Computed values

DFT-LDA gives TaWRu3Co3 (P4mm) a N(E) within ~0.2 eV of E_F of 0.858 states/eV per atom.